reaction of W(CH$_3$)$_6$ gas with 6 HCOOH gas to form solid tungsten, 12 CO(g) and 15 H$_2$(g) by ωB97M(2) with measured sublimation enthalpies (remark: the same calculation in ωB97M-V missed its lab check) → ΔH_298K for the reaction 7.73 eV
aqueous cleavage of the Si-O bond of Si-OH at a bridgehead of the cage Si(OSiH2O)3SiH (a cluster model of SiO2) by H3PO4, 3 additional explicit H₂O, etchant at 1 mol L⁻¹, associative reaction path by ωB97M-V/SMD//B3LYP-D4 (remark: this method missed its lab check; the change with temperature is unreliable) → activation free energy at 80 °C (largest rise from the reactants or any earlier minimum) 75.6 kJ/mol, log10 of the Eyring rate constant per bond (s⁻¹) at 80 °C and 1 M etchant 1.7, activation free energy at 160 °C (largest rise from the reactants or any earlier minimum) 93.5 kJ/mol, log10 of the Eyring rate constant per bond (s⁻¹) at 160 °C and 1 M etchant 1.7
otherwise H-terminated Si(110), band of the bend of SiH bonded to three Si (2 modes per cell) at the reacting site after the step Ge2H6(g) → Ge2H5* + H* (at two bonded surface atoms (bare Si and bare Si)), lateral cell size 1.3 nm² by r2SCAN+rVV10 (remark: the product may have lower forms) → contribution of the assigned motion to the band 76 %
bare Mo(110), Si atom (in C2H6NSi; bonded to N, and to 3 Mo of the surface) of reacted SiH3(NMe2) (split into C2H6NSi (on Mo) and 3 × H (on Mo)), coverage 0.89 per nm² by PBEsol ΔSCF on r2SCAN+rVV10 geometries (remark: not checked against measurements; other products may be lower) → core-level Si 2p3/2 binding-energy shift (relative to Si bonded to 3 H and N in gaseous SiH3(NMe2), after adding the adsorbate-free surface's work function) -2.67 eV
ruthenium interstitial in amorphous As$_2$Se$_3$, defect charge -1, E$_F$ at mid-gap, mean over cells (lowest-energy site in each) by r2SCAN+rVV10 on r2SCAN geometries (remark: not checked against measurements; a learned potential made the glass; the guest binds to a flaw of the glass in some cells) → solution energy relative to bulk Ru -0.28 eV, solution energy relative to an isolated Ru atom -6.95 eV
reactant complex of the gas-phase oxidative addition Ir(Me-amd)(CO)2 + SiH2Cl2 → Ir(Me-amd)(SiH2Cl)Cl(CO)2, singlet; Me-amd: N,N'-dimethylacetamidinate by PW6B95-D3(BJ)//ωB97X-D3(BJ) (remark: not checked against measurements) → enthalpy relative to the separated reactants at 298 K -26.4 kJ/mol
two-layer heterojunction with MoS$_2$ above and polar α-In$_2$Se$_3$ below, √7×√7 on 2×2 cells, rotated by 19°, the polar layer strained to fit, the polar layer's dipole away from MoS2, which lies on its sixfold side by rev-vdW-DF2 (remark: not checked against measurements; sensitive to the choice of valence shells) → layer-layer binding energy 16.07 meV Å⁻², vdW gap d$_{vdW}$ (atomic plane to atomic plane) 3.210 Å
low quartz (silicon dioxide), gallium dopant on a silicon site next to a magnesium dopant on a silicon site (GaSi–MgSi), charge -1, atom: Mg with 4 O at 1.81 to 2.02 Å, part of the defect by PBEsol ΔSCF on r2SCAN geometries (remark: such values missed their lab check, which had only other elements; the frozen core may make Mg's shifts 10 to 20% too large) → Mg 2p binding energy minus that of magnesium substituting for silicon in charge state -2 2.81 eV
N$_2$ on the rutile SnO$_2$ (110) surface, bare, molecular adsorption, coverage 0.78 nm⁻² by r2SCAN+rVV10 → surface deformation energy 0.02 eV, energy cost of distorting the adsorbate from its free geometry to its adsorbed geometry 0.00 eV, interaction energy between the distorted adsorbate and distorted surface -0.44 eV, dispersion component of the adsorption energy from the nonlocal correlation functional -0.13 eV, ΔZPVE upon adsorption 0.04 eV, highest harmonic ν̃ of the adsorbate 2440 1/cm
precursor complex for gas-phase oxidative addition, Rh(Me-amd)(CO) + SiH$_2$Cl$_2$ → RhH(Me-amd)(SiHCl$_2$)(CO), singlet; Me-amd: N,N'-dimethylacetamidinate by ωB97M-V//ωB97X-D3(BJ) (remark: not checked against measurements) → enthalpy relative to the separated reactants at 298 K -87.9 kJ/mol
amorphous In-Ga-Zn oxide (In:Ga:Zn = 2:1:2), Ga atom (bonded to 4 O; 3.44 Å from the defect) at an O vacancy holding one H (charge +1; as H on metal; the missing O was bonded to 2 In and 1 Zn; nearest metals In at 2.1 Å, Zn at 2.5 Å, Zn at 2.6 Å, In at 2.7 Å and Zn at 3.2 Å) by r²SCAN (remark: such values missed their lab check; a learned potential made the glass) → gallium-71 quadrupolar coupling C_Q 14.5 MHz, quadrupolar asymmetry parameter η$_Q$ 0.16
α-Al2O3 in R-3c, Ge on Al's site next to Si on Al's site, charge -1, spin 1/2, about C3 symmetry, nucleus: O with 1 Si at 1.77 Å and 2 Al at 1.81 to 1.84 Å, 2.77 Å from the atom with the most spin, mean of 3 alike by HSE (remark: this charge is never the stable one) → ¹⁷O A$_{iso}$ -27.9 MHz, axial component of the ¹⁷O hyperfine tensor, (A∥ − A$_{iso}$)/2 -4.04 MHz, ¹⁷O C$_Q$ 4.77 MHz, electric field gradient asymmetry parameter 0.68, Voronoi spin population of the atom 0.040 electrons, local s-channel spin population (PAW-sphere projection) 0.003 electrons
argon at the coincidence-lattice interface of copper (111) with the nitrogen-terminated (111) face of TiN, areal solute density 1/0.66 nm⁻², commensurate 4:3 surface cells, θ = 30°, ε(TiN) = -2.4%, -2.4% by GGA-PBEsol (remark: the same calculation in r2SCAN missed its lab check; an idealized interface, with no sites tried inside the TiN) → Rice-Wang ΔW$_{sep}$ per solute, solute retained on the cleaved Cu surface (< 0 embrittling) -5.22 eV
bare NiAl(110), ordered monolayer of the phosphonic acid C11H25O4P (R-PO(OH)2 → RPO3H* + ½ H2, R = 11-hydroxyundecyl), 3.46 molecules per nm², 2 per cell by rev-vdW-DF2 → number of gauche defects in the chains 0 per cell, average number of molecule–surface bonds 2 per molecule, average adsorbate–substrate bond length d(O–Al) 1.90 Å
reaction of adsorbed Mo(NH$_3$)I$_3$ to form adsorbed Mo(NH$_2$)(HI)I$_2$ at the molybdenum/nitrogen-terminated (001) face of beta-phase Mo$_2$N by r2SCAN+rVV10//rev-vdW-DF2 (remark: this method puts whole depositions too far uphill; may include the slab's own magnetism; close to its periodic image, so may depend on the cell's size) → ΔE$_{rxn}$ (species adsorbed separately) 1.13 eV
a-InGaZnO (In:Ga:Zn = 1:4:1), H atom (neighbours Zn at 1.78 Å (which has 3 O), In at 1.87 Å (5 O); nearest O at 2.52 and 2.56 Å) at interstitial H (charge -1; as H on metal; nearest metals Zn at 1.8 Å, In at 1.9 Å, Ga at 2.9 Å, Zn at 2.9 Å and In at 3.1 Å) by HSE06 on r2SCAN geometries (remark: such values missed their lab check, which had only other elements; a learned potential made the glass; usually not the lowest form at this charge; the sign means little, as η is near 1) → C_Q (e²qQ/h) of ²H 0.038 MHz, quadrupolar asymmetry parameter η$_Q$ 0.92
H$_2$ coadsorbed with acac on Ir(111) (acac preadsorbed at 3.1 nm⁻²), 1.61 nm² cell, acac: acetylacetonate by RPBE//rev-vdW-DF2 (remark: the layer has a lower arrangement that the search missed; the search may have missed a lower arrangement of the layer; a rough estimate, and no saddle) → energy cost of forcing the molecule through the layer, with respect to the gas 0.43 eV
wurtzite aluminium nitride, calcium dopant on an aluminum site next to a hafnium dopant on an aluminum site (CaAl–HfAl), charge +1, spin 1/2, about C1 symmetry, nucleus: N with 4 Al at 1.85 to 1.90 Å, 2.76 Å from the atom with the most spin by PBEsol on HSE06 geometries → isotropic ¹⁴N hfcc 2.46 MHz, dipolar hyperfine coupling T of ¹⁴N (A∥ = A$_{iso}$ + 2T) 4.20 MHz, C$_Q$(¹⁴N) -0.11 MHz, Voronoi spin population of the atom 0.079 electrons
ordered Mg$_{0.125}$Zn$_{0.875}$Se in F$\bar{4}$3m, copper dopant on a magnesium site (CuMg), atomically ordered alloy by DD-RSH-CAM (remark: this method missed its lab check on levels) → ZPL (e⁻ capture at q = 0) 1.30 eV, Franck–Condon shift for electron capture at charge 0 0.20 eV, average phonon energy for electron capture in charge state 0 25 meV, lower limit of the Huang-Rhys parameter for electron capture at q = 0 7.9, classical activation energy for non-radiative electron capture by a centre of charge 0 1.54 eV, PL peak position for radiative electron capture by the 0 charge state 1.10 eV
CuScP$_2$Se$_6$ (monolayer, CuInP$_2$S$_6$-type), relaxed from a polar start, dipole pointing up by DFT-LDA (remark: the same calculation in r2SCAN+rVV10 missed its lab check; it has no polar well) → out-of-plane displacement of the mobile cation from the layer midplane, positive upward -0.007 Å
4H-carborundum, oxygen dopant on a carbon site next to silicon on the carbon site (OC–SiC), 4H polytype, charge 0, on the C site with 4 Si at 1.89 Å, atom: Si with 4 Si at 2.17 to 2.21 Å, part of the defect by r2SCAN ΔSCF (remark: such values missed their lab check; the frozen core may make Si's shifts 10 to 20% too large) → ΔE$_B$(Si 2p) relative to the perfect-crystal Si site average -2.87 eV, Si 2p BE shift due to initial-state effects, relative to the pristine bulk value averaged over Si sites -2.52 eV, core-hole screening component of the Si 2p XPS chemical shift with respect to the mean over silicon sites in the defect-free crystal -0.35 eV
uncovered (110) face of tantalum, B atom (in BCl; bonded to Cl, and to 4 Ta of the surface) of reacted BCl3 (split into BCl (on Ta) and 2 × Cl (on Ta)), surface coverage 0.81 nm⁻² by RPBE ΔSCF on r2SCAN+rVV10 geometries (remark: not checked against measurements; other products may be lower) → XPS chemical shift of B 1s vs. B bonded to 3 Cl in BCl$_3$(g) (adsorbate-free surface work function added) -6.87 eV
amorphous In-Ga oxide (In:Ga = 1:2), O atom (bonded to 1 In and 2 Ga; 2.93 Å from the defect) at an O vacancy holding two H (charge +2; as one H on metal and a hydroxyl; the missing O was bonded to 1 In and 2 Ga; nearest metals Ga at 1.9 Å, In at 2.2 Å, Ga at 2.5 Å, Ga at 2.8 Å and Ga at 3.6 Å) by r²SCAN (remark: not checked against measurements; a learned potential made the glass; without the cell's charged background, about 0.2 eV higher per unit of positive charge; with the core hole its sign may differ) → initial-state O 1s core-level binding energy shift relative to the O average in the defect-free film 0.41 eV, O 1s binding energy shift without final-state effects, relative to the same atom in the absence of the defect 0.09 eV
o-hafnium dioxide in Pca2$_1$, interstitial oxygen next to interstitial oxygen (O$_\text{i}$–O$_\text{i}$), charge +1, spin 1/2, about C1 symmetry, nucleus: O with 1 O at 1.43 Å and 2 Hf at 2.07 to 2.11 Å, part of the defect, 2.54 Å from the atom with the most spin by HSE (remark: this charge is never the stable one; the electron may be partly the host's own) → ¹⁷O A$_{iso}$ -0.22 MHz, axial component of the ¹⁷O hyperfine tensor, (A∥ − A$_{iso}$)/2 -4.02 MHz, ¹⁷O C$_Q$ -17.9 MHz, electric field gradient asymmetry parameter 0.31, Voronoi spin population of the atom 0.016 electrons, spin-up minus spin-down p occupation in the atom's PAW sphere 0.016 electrons